Calculated properties

InAlP2 (001) with an YAu overlayer | r2SCAN meta-GGA | interfacial energy -0.40 J m⁻²
AlP (001) with an In overlayer | r2SCAN meta-GGA | interfacial energy 0.45 J m⁻²